the nickel niobium telluride NiNbTe in P3m1 was studied in rVV10, where its ρ equals 8.027 g/cm3, its average distance from each atom to its closest neighbor equals 2.549 Å, its cell parameter a equals 4.087 Å, its c-axis lattice parameter equals 3.993 Å and its average distance from the Nb site to its 3 nearest neighbors equals 2.468 Å. Within r2SCAN+rVV10, ordered WSe1.5Te0.5 in Imm2 is found to have a ρ of 9.198 g/cm3, an average distance from each atom to its closest neighbor of 2.562 Å, a cell parameter a of 3.356 Å, a lattice parameter b of 27.16 Å, a c-axis lattice parameter of 5.800 Å and a mean bond length at the Se site for 3-fold coordination of 2.537 Å. RbMoSeO6 in P312 was studied in r2SCAN meta-GGA, where its ρ equals 4.157 g/cm3, its average distance from each atom to its closest neighbor equals 1.987 Å, its cell parameter a equals 5.131 Å, its c-axis lattice parameter equals 6.244 Å and its average distance from the Se site to its 6 nearest neighbors equals 1.862 Å. ordered CdSe0.5Te0.5 in R-3m was studied in r2SCAN meta-GGA, where its ρ equals 7.018 g/cm3, its average distance from each atom to its closest neighbor equals 2.913 Å, its cell parameter a equals 4.151 Å, its c-axis lattice parameter equals 20.53 Å and its average distance from the Cd site to its 6 nearest neighbors equals 2.946 Å.